Computed values

compound	space group	system	theory	remark	result
gaseous HCHO	-	name: formaldehyde	G0W0@ωB97X-D3(BJ)//ωB97X-D3(BJ)	-	binding energy of occupied level 1 (counted from the highest, with levels of like energy grouped) 11.0 eV; binding energy of occupied level 2 (counted from the highest, with levels of like energy grouped) 14.7 eV; binding energy of occupied level 3 (counted from the highest, with levels of like energy grouped) 16.3 eV; binding energy of occupied level 4 (counted from the highest, with levels of like energy grouped) 17.6 eV
vanadium mononitride (VN)	P-6m2, No. 187	point defect Na_{V}	r²SCAN	a structure wasn't relaxed in its final electronic state	Bader charge of Na 0.79 e; magnetic moment of Na 0.02 μB; relaxation volume 4.4 Å³; shortest Na-N distance 2.18 Å; shortest Na-V distance 2.60 Å
HCOOH adsorbed on the clean GaN(10-10) surface	-	coverage 1.01 per nm², reacted: split into CHO2 (on Ga) and H (on N), 1 O-H bond opened	r²SCAN+rVV10	not checked against measurements; other products may be lower	reactive adsorption energy from the gas (negative if exothermic) -3.30 eV
bare Ni(111)	-	ordered monolayer of the thiol C6HF5S (R-SH → RS* + ½ H2, R = pentafluorophenyl), 2.75 molecules per nm², 1 per cell	optB88-vdW on rev-vdW-DF2 geometries	not checked against measurements; a lower structure may have been missed	reaction energy per molecule (from the uncoated surface and the gas, negative if favourable) -1.99 eV
O-site vacancy in 1:2 Sn:Zn amorphous oxide (cation atomic ratio)	-	mean over 6 sites with 2 Sn + 1 Zn around the O site, Fermi level at the conduction band minimum, against ½O2	HSE06	a learned potential made the glass; not checked against measurements; some of its traps are shallow in r2SCAN, and may ionise in a larger cell	formation energy (charge 0) 3.18 eV
slab model of the orthorhombic Pca21 Hf0.5Zr0.5O2 (001) surface (free-standing, 6 cation layers)	-	polar axis c, Hf and Zr in alternate planes, 1×2 cell, with 3 × (OH⁻ added on the positive face and H⁺ added on the negative face) per 53 Å² cell	HSE06 on r²SCAN+rVV10 geometries	not checked against measurements; includes the effect of the field from its faces' net charge; rough, as the bare film leaves this phase	energy change from the bare film (per pair of charges put on the faces, taking up H2O, negative if favorable) -1.201 eV
non-crystalline In–Ga–Zn oxide with [In]:[Ga]:[Zn] = 3:2:1	-	H atom (neighbours In at 1.87 Å (which has 5 O), In at 2.01 Å (5 O); nearest O at 2.58 and 2.68 Å) at an O vacancy holding one H (charge -1; as H on metal; the missing O was bonded to 3 In; nearest metals In at 1.9 Å, In at 2.0 Å, In at 2.4 Å, In at 3.0 Å and Ga at 3.5 Å)	LAK on r²SCAN geometries	such values missed their lab check, which had only other elements; a learned potential made the glass; metals trap two of the electrons, and in HSE06 such forms are almost never as stable as charge +1	quadrupole coupling C_Q of ²H 0.037 MHz; field-gradient asymmetry η 0.82
aqueous cleavage of the Si-Si bond of Si(OH)-Si at a corner of a ten-atom cage cut from silicon and capped with H, as on a (111) face (a cluster model of silicon) by water (helped by H3PO4)	-	3 further explicit waters, etchant at 1 mol/L, associative path	PBE0-D3(BJ)/SMD//B3LYP-D4	this method missed its lab check	Gibbs energy barrier at 25 °C (largest rise from the reactants or any minimum reached first) 98.6 kJ/mol; log10 of the Eyring rate per bond in s⁻¹ (25 °C, 1 mol/L of etchant) -4.5